Calculated properties

Crystal & Symmetry & Case & Theory & Remark & Result \\
\hline
Rb2NaP & P63/mmc & - & BLYP & doubtful: the gap is so narrow that the bands may be inverted & average electron effective mass 0.10 mₑ \\
Mg$_{2}$ZnSn$_{5}$O$_{8}$ & Pmm2, No. 25 & lithium-for-magnesium substitution (site 2 of 2), substitution level 1/4 & HSE06 & - & computed largest energy gap near the Fermi level 1.482 eV; computed HOMO-LUMO gap 0.000 eV \\
Ag$_{2}$ZnSiTe$_{4}$ & I$\bar{4}$2m, No. 121 & germanium-for-silicon substitution, substitution level 1/5 & PBEsol & - & substitutional energy 0.05 eV \\
Ca$_{2}$Pt$_{3}$CuAs$_{4}$ & C222, No. 21 & lead-for-arsenic substitution (site 2 of 3), substitution level 1/12 & HSE06 & - & density of states N(E) averaged over approximately E$_{F}$ ± 0.4 eV 0.296 states/eV per atom \\